When FePd₆Au (space group P4/mmm) is calculated with r2SCAN meta-GGA (remark: metallic, and in good metals electrons carry most of the heat), the B/G is 3.23, the P-wave velocity VP is 4.54 km/s, the transverse speed of sound is 2.13 km/s, the Debye-averaged speed of sound is 2.39 km/s, the Debye characteristic temperature is 289 K and the κL,min is 0.81 W m⁻¹ K⁻¹.